K2UO4 (I4/mmm); phonons at Γ and the response to a field (r2SCAN); static permittivity entered in the AMSET transport calculation: 11.9; effective polar-mode energy E_po: 55 meV
AgZn2GaO4 (I-42m, tetragonal); phonons at Γ and the response to a field (r2SCAN); static permittivity entered in the AMSET transport calculation: 10.0; effective polar-mode energy E_po: 58 meV
Pb2P2Se6 (P2_1/c, monoclinic); phonons at Γ and the response to a field (r2SCAN+rVV10); static permittivity entered in the AMSET transport calculation: 39.9; effective polar-mode energy E_po: 13 meV
In2Ga4O9 (C2/m), temperature: 900, bands: hse06, carriers: electrons, doping: 19; phonons at Γ and the response to a field (r2SCAN); static permittivity entered in the AMSET transport calculation: 10.5; effective polar-mode energy E_po: 66 meV
B1 CaTe; phonons at Γ and the response to a field (r2SCAN+rVV10); static permittivity entered in the AMSET transport calculation: 11.2; effective polar-mode energy E_po: 28 meV
calcite-type GaBO3 (R-3c, rhombohedral); phonons at Γ and the response to a field (r2SCAN); static permittivity entered in the AMSET transport calculation: 9.9; effective polar-mode energy E_po: 74 meV
NaInO2 (R-3m); phonons at Γ and the response to a field (r2SCAN); static permittivity entered in the AMSET transport calculation: 9.7; effective polar-mode energy E_po: 64 meV
pyrite-type CdS2, temperature: 900, bands: hse06, carriers: electrons, doping: 19; phonons at Γ and the response to a field (r2SCAN); static permittivity entered in the AMSET transport calculation: 13.0; effective polar-mode energy E_po: 25 meV
La3SbN2 (P2_1/m, monoclinic), temperature: 600, bands: hse06, carriers: electrons, doping: 19; phonons at Γ and the response to a field (r2SCAN); static permittivity entered in the AMSET transport calculation: 32.2; effective polar-mode energy E_po: 28 meV
CsTeSe3 (P2_1/c, monoclinic); phonons at Γ and the response to a field (r2SCAN+rVV10); static permittivity entered in the AMSET transport calculation: 16.1; effective polar-mode energy E_po: 14 meV
Ba3CeS7 (Imm2, orthorhombic); phonons at Γ and the response to a field (r2SCAN+rVV10); static permittivity entered in the AMSET transport calculation: 13.5; effective polar-mode energy E_po: 29 meV
Ba3In2P4 (C2/c, monoclinic); phonons at Γ and the response to a field (r2SCAN+rVV10); static permittivity entered in the AMSET transport calculation: 18.2; effective polar-mode energy E_po: 26 meV